When the Ag-C pair (Ag on Cu's site and interstitial C) in Cu (Fm-3m) (108-site supercell) is calculated with RPBE on rescaled r2SCAN geometries (remark: not checked against measurements; only an order of magnitude, with no vibrational entropy), the equilibrium log₁₀[c_pair/(c1 c2)] in dilute solution at 100 °C (c1 and c2 for unpaired atoms, all concentrations per host atom) is 2.0 and the equilibrium log₁₀[c_pair/(c1 c2)] in dilute solution at 400 °C (c1 and c2 for unpaired atoms, all concentrations per host atom) is 1.8. When a pair of substitutional Ti and P atoms on the Al sublattice of Al (aluminum) (Fm-3m) (108-site supercell) is calculated with PBEsol on rescaled r2SCAN geometries (remark: not checked against measurements; takes r2SCAN's k-mesh correction, which is too large for this functional; only an order of magnitude, with no vibrational entropy), the equilibrium log₁₀[c_pair/(c1 c2)] in dilute solution at 100 °C (c1 and c2 for unpaired atoms, all concentrations per host atom) is 3.3 and the equilibrium log₁₀[c_pair/(c1 c2)] in dilute solution at 400 °C (c1 and c2 for unpaired atoms, all concentrations per host atom) is 2.5.